## NbW3Se7Te in P3m1
r2SCAN+D3(BJ) results
volume per atom: 21.4 Å³/atom

## HfTi2In in P4/mmm
TM results
volume per atom: 18.8 Å³/atom